Calculated properties

* CoBe5 in F-43m: DFT-r2SCAN bulk modulus 154 GPa
* Cs₃Mg₃VW₃O₁₆ in R3c, #161: r2SCAN+U bulk modulus 21 GPa
* NiGeO₃ in P2₁/c, #14: r2SCAN+U bulk modulus 135 GPa
* Na₂LaTcO₆ in P2₁, #4: DFT-r2SCAN bulk modulus 74 GPa